Calculated properties

Y2TeSeF2 (C2/m)
functional: r2SCAN+D3(BJ)-ATM
E_f: -3.02 eV/atom

tetragonal Y2SbO2 (I4/mmm)
functional: MACE-MPA-0 (machine-learned potential)
E_f: -2.79 eV/atom

monoclinic ordered Ba0.25Sr0.25Ca0.5AuAg (C2/m)
functional: DFT (PBEsol)
E_f: -0.49 eV/atom

C40 VSi2 (P6222)
functional: HSE06 hybrid DFT
E_f: -0.54 eV/atom
expt.: formation enthalpy = -0.422 eV/atom (298 K, Knudsen effusion mass spectrometry)